Calculations on CH<sub>5</sub>NO<sub>2</sub> (space group Pc) (at 4 GPa) with HSE06+D3 yield a calculated E<sub>gap</sub> of 6.02 eV. With PBEsol, we obtain for Mn<sub>3</sub>Co<sub>4</sub>Al (space group Fmmm) a total magnetic moment per atom of 1.50 μB/atom. With LDA, we obtain for RbKTiCl<sub>6</sub> (space group I-4) (remark: doubtful) an electron band mass of 2.19 m0. With PBEsol, we obtain for ordered Sr<sub>0.5</sub>Ca<sub>0.5</sub>CrO<sub>4</sub> (space group I-4m2) an electron band mass of 1.32 m0. With LDA, we obtain for Nb2MnFeIr2Al2 (space group P-4m2) (+1.5% biaxial strain in the (001) plane, other dimensions held) an average DOS within approximately ±0.2 eV of the Fermi level of 0.311 states/eV per atom, a DOS spin polarization near E<sub>F</sub> of 64.38 %, a largest local magnetic moment (spin contribution) of 1.102 μ_B, a ΔE vs. the undeformed cell of 10.22 meV per atom and a mean biaxial stress (tension positive) of 7.689 GPa. With r2SCAN, we obtain for Ga2AlPAs2 (space group Imm2) a reciprocal of the direction-averaged inverse hole effective mass of 0.207 m0. With PBEsol, we obtain for V6Cr5Al (space group Immm) a bulk modulus B<sub>0</sub> of 222 GPa. With r2SCAN, we obtain for AgAuCu<sub>2</sub>In<sub>8</sub> (space group I4/mmm) (remark: doubtful: the k-mesh, or the interpolation on it, may be too coarse) a lattice constant a of 6.385 Å and a cell parameter along the c axis of 13.11 Å. With r2SCAN, we obtain for CeCo2Al3 (space group P6/mmm) (remark: doubtful) a lowest optical phonon frequency at Γ (imaginary shown as negative) of 106.8 1/cm. Calculations on tungsten carbide (space group I4<sub>1</sub>/amd) with BEEF-vdW (remark: doubtful: it includes the strain energy of another functional's geometry) yield a formation energy from the elements of 0.36 eV atom⁻¹. As measured, WC (simple hexagonal metal sublattice, P-6m2) has a formation enthalpy of -41 kJ/mol (298 K). Calculations on Rb<sub>2</sub>AgLaCl<sub>6</sub> (space group Fm-3m) (on the lattice of Cs2AgLaCl6) with PBEsol (remark: without LO-TO splitting) yield a highest phonon wavenumber at q = 0 (without LO–TO splitting) of 289 1/cm. Calculations on ZrScFe<sub>7</sub> (space group Cm) with r2SCAN yield a lattice constant a of 4.835 Å, a b-axis lattice constant of 8.454 Å, a cell parameter along the c axis of 6.348 Å, a ρ of 6.994 g cm⁻³, a ⟨d<sub>NN</sub>⟩ of 2.544 Å and a β angle of the conventional unit cell of 105.3 °. Calculations on ReCl6 (space group P-31m) (+1% biaxial strain in the (0001) plane) with r2SCAN+rVV10 yield a strain perpendicular to the (0001) plane of -0.231 %. With r2SCAN, we obtain for Pt5CdSi (space group P4/mmm) a C33 of 284.8 GPa, a C44 of 60.49 GPa, a Poisson's ratio (Voigt–Reuss–Hill average) of 0.361, a longitudinal acoustic velocity (polycrystalline average) of 4.243 km s⁻¹, a speed of sound (shear waves, polycrystal) of 1.980 km s⁻¹ and a Debye temperature from elastic constants of 264.1 K. Calculations on Mn4PdFe (space group Amm2) with BLYP (remark: doubtful) yield an average DOS within approximately ±0.2 eV of the Fermi level of 1.063 states/eV per atom, a DOS spin polarization near E<sub>F</sub> of -2.81 % and a largest local magnetic moment (spin contribution) of 1.904 μ_B. Calculations on YPd<sub>5</sub>Se (space group P4/mmm) (+3% uniaxial strain along [001]) with PET-OMAD-S (machine-learned potential) yield an average volume per atom of 17.0 Å^3/atom.